1. amorphous Ga-Zn oxide (Ga:Zn = 1:1), O atom (neighbours Ga at 1.83 Å (which has 4 O), Ga at 1.87 Å (4 O), Ga at 2.18 Å (6 O); 2.01 Å from the defect) at an O vacancy (charge +2; the missing O was bonded to 2 Ga and 1 Zn; nearest metals Zn at 1.6 Å, Ga at 2.2 Å, Ga at 2.6 Å, Zn at 3.2 Å and Ga at 3.3 Å), 1 eV broadening, energy scale calibrated to ZnO's measured peak: LAK with a full core hole on r²SCAN geometries (remark: such values missed their lab check; a learned potential made the glass; includes a lasting rearrangement of the glass) oxygen K-edge photoabsorption onset (defined by σ reaching 0.25 Mb) 532.19 eV, intensity-weighted mean energy of the O K-edge absorption (528–548 eV) 538.45 eV, energy position of peak 1 of 2 in the O K-edge X-ray absorption near-edge structure 535.6 eV, O K-edge absorption peak energy (2nd of 2 peaks) 537.9 eV
2. amorphous InGaZnO4 of low density (5.24 g/cm³), O atom (of a hydroxyl; neighbours Ga at 1.96 Å (which has 4 O), Zn at 2.04 Å (5 O), In at 2.52 Å (6 O); H at 0.984 Å; 0.98 Å from the defect) at interstitial H (charge +1; as a hydroxyl; nearest metals Ga at 2.4 Å, Zn at 2.5 Å, In at 2.9 Å, Zn at 2.9 Å and Zn at 3.0 Å), 1 eV broadening, energy scale calibrated to ZnO's measured peak: r²SCAN with a full core hole (remark: such values missed their lab check; a learned potential made the glass; includes a lasting rearrangement of the glass) oxygen K-edge photoabsorption onset (defined by σ reaching 0.25 Mb) 533.93 eV, intensity-weighted mean energy of the O K-edge absorption (528–548 eV) 539.31 eV, energy of the absorption maximum in the single-peaked O K-edge spectrum 537.2 eV
3. amorphous InGaO_x (In/Ga = 1/5), O atom (neighbours Ga at 1.86 Å (which has 4 O), Ga at 2.03 Å (5 O), Ga at 2.13 Å (5 O), Ga at 2.17 Å (5 O)), defect-free, quenched sample 1, 1 eV broadening, energy scale calibrated to ZnO's measured peak: r²SCAN with half a core hole (remark: such values missed their lab check; a learned potential made the glass) oxygen K-edge photoabsorption onset (defined by σ reaching 0.25 Mb) 532.77 eV, intensity-weighted mean energy of the O K-edge absorption (528–548 eV) 539.08 eV, energy position of peak 1 of 4 in the O K-edge X-ray absorption near-edge structure 534.9 eV, O K-edge absorption peak energy (2nd of 4 peaks) 538.2 eV, position of the 3rd of 4 oxygen K-edge X-ray absorption peaks 540.6 eV, O K-edge XANES peak energy (peak 4 of 4) 545.5 eV
4. amorphous GaZnO_x (Ga/Zn = 1/2), O atom (neighbours Ga at 1.84 Å (which has 4 O), Ga at 1.88 Å (4 O), Ga at 1.96 Å (5 O)), defect-free, quenched sample 5, 1 eV broadening, energy scale calibrated to ZnO's measured peak: r²SCAN with a full core hole (remark: such values missed their lab check; a learned potential made the glass) oxygen K-edge photoabsorption onset (defined by σ reaching 0.25 Mb) 533.12 eV, intensity-weighted mean energy of the O K-edge absorption (528–548 eV) 538.90 eV, energy position of peak 1 of 2 in the O K-edge X-ray absorption near-edge structure 535.1 eV, O K-edge absorption peak energy (2nd of 2 peaks) 537.6 eV
5. amorphous In-Ga-Zn oxide (In:Ga:Zn = 2:3:1), O atom (of a hydroxyl; neighbours Ga at 1.88 Å (which has 4 O), In at 2.15 Å (6 O); H at 0.975 Å; 0.98 Å from the defect) at interstitial H (charge +1; as a hydroxyl; nearest metals Ga at 2.4 Å, Ga at 2.6 Å, In at 2.7 Å, Ga at 2.8 Å and Ga at 3.0 Å), 1 eV broadening, energy scale calibrated to ZnO's measured peak: LAK with a full core hole on r²SCAN geometries (remark: such values missed their lab check; a learned potential made the glass) oxygen K-edge photoabsorption onset (defined by σ reaching 0.25 Mb) 534.33 eV, intensity-weighted mean energy of the O K-edge absorption (528–548 eV) 539.27 eV, energy of the absorption maximum in the single-peaked O K-edge spectrum 536.2 eV
6. amorphous InZnO_x (In/Zn = 5/1), O atom (neighbours In at 2.03 Å (which has 5 O), In at 2.06 Å (5 O), In at 2.12 Å (5 O)), defect-free, quenched sample 5, 1 eV broadening, energy scale calibrated to ZnO's measured peak: r²SCAN with half a core hole (remark: such values missed their lab check; a learned potential made the glass) oxygen K-edge photoabsorption onset (defined by σ reaching 0.25 Mb) 531.40 eV, intensity-weighted mean energy of the O K-edge absorption (528–548 eV) 538.64 eV, energy position of peak 1 of 3 in the O K-edge X-ray absorption near-edge structure 533.6 eV, O K-edge absorption peak energy (2nd of 3 peaks) 538.0 eV, position of the 3rd of 3 oxygen K-edge X-ray absorption peaks 543.4 eV
7. amorphous InGaO_x (In/Ga = 1/1), O atom (of a hydroxyl; neighbours Ga at 1.87 Å (which has 4 O), Ga at 1.88 Å (4 O); H at 1.014 Å; 1.01 Å from the defect) at interstitial H (charge +1; as a hydroxyl; nearest metals Ga at 2.3 Å, Ga at 2.4 Å, Ga at 2.7 Å, Ga at 2.8 Å and In at 2.9 Å), 1 eV broadening, energy scale calibrated to ZnO's measured peak: LAK with a full core hole on r²SCAN geometries (remark: such values missed their lab check; a learned potential made the glass) oxygen K-edge photoabsorption onset (defined by σ reaching 0.25 Mb) 534.33 eV, intensity-weighted mean energy of the O K-edge absorption (528–548 eV) 539.86 eV, energy of the absorption maximum in the single-peaked O K-edge spectrum 539.1 eV
8. amorphous InZnO_x (In/Zn = 1/2), O atom (neighbours Zn at 1.99 Å (which has 4 O), Zn at 2.01 Å (4 O), Zn at 2.01 Å (4 O), In at 2.08 Å (4 O); 2.63 Å from the defect) at an O vacancy (charge 0; the missing O was bonded to 2 In and 1 Zn; nearest metals In at 1.6 Å, Zn at 1.6 Å, In at 2.1 Å, Zn at 2.9 Å and Zn at 3.2 Å), 1 eV broadening, energy scale calibrated to ZnO's measured peak: r²SCAN with half a core hole (remark: such values missed their lab check; a learned potential made the glass) oxygen K-edge photoabsorption onset (defined by σ reaching 0.25 Mb) 530.79 eV, intensity-weighted mean energy of the O K-edge absorption (528–548 eV) 538.65 eV, energy of the absorption maximum in the single-peaked O K-edge spectrum 537.3 eV